Compound; Case; Theory; Remark; C_Q(⁷¹Ga) [MHz]
amorphous InGaZnO4 (cooled at 270 K/ps); "Ga atom (bonded to 5 O; 2.61 Å from the defect) at interstitial H (charge +1; as a hydroxyl; nearest metals Ga at 2.5 Å, Ga at 2.6 Å, Ga at 2.7 Å, In at 2.8 Å and Zn at 2.8 Å)"; HSE06 on r2SCAN geometries; "such values missed their lab check; a learned potential made the glass"; -34.5